DFT results

Ba3Sr (P-6m2); DFT-PBEsol; ΔEf 0.0 eV atom⁻¹